Computed values

Calculations on alpha-bismuth with HSE06 yield a calculated E_gap of 0.00 eV. In the lab, it shows a smallest direct gap of 0.01 eV (semimetal, gap at L point, approximate).

Calculations on Cd2S3Zn (space group I-4m2, No. 119) (uniaxial strain ε = +3% along [100]) with r²SCAN yield a calculated E_gap of 1.71 eV.

Calculations on zirconium silicate (space group C2, No. 5) with WC yield a calculated E_gap of 5.06 eV. In experiments on ZrSiO4 (body-centred tetragonal, I41/amd), the band gap is 6.5 eV (approximate).

With r²SCAN, we obtain for CuORb (space group I4/mmm, No. 139) a calculated E_gap of 1.51 eV.

With r2SCAN+rVV10, we obtain for O6RuSr2Ti (space group P4/mmm, No. 123) a calculated E_gap of 0.00 eV.

With PBE+D3(BJ), we obtain for ordered Mg0.5Zn0.5Br2 (space group P2/m, No. 10) a calculated E_gap of 3.30 eV.

With AM05, we obtain for AlAs2Ga2Sb (space group Cm, No. 8) (under biaxial strain of +1% in the (001) plane) a calculated E_gap of 0.50 eV.

Calculations on N8Sn3Zr3 (space group R3, No. 146) with HSE06@PBE yield a calculated E_gap of 2.02 eV.

Calculations on ordered ZnS0.5Se0.5 (space group R3m, No. 160) (+2.25% axial strain along [1-100] at fixed cross-section) with HSE06@PBE yield a calculated E_gap of 2.23 eV.

Calculations on GeO5W (space group I4mm, No. 107) with r²SCAN yield a calculated E_gap of 2.32 eV.

With PBE0, we obtain for ordered CaI0.25Br1.75 (space group Cm, No. 8) a calculated E_gap of 5.93 eV.

With LAK, we obtain for CdO4Sn3 (space group P4mm, No. 99) (in the ZnSn3O4 lattice) a calculated E_gap of 0.16 eV.